Calculated properties

compound & functional & bond dissociation energy at 298 K (as an enthalpy) [kJ mol⁻¹] & reaction entropy ΔS_r (298 K, 1 bar) [J/(mol K)] \\
\hline
gas-phase reaction TaMeCl4 → TaCl4 + Me & PBE0-D3(BJ) & 224.0 & 158 \\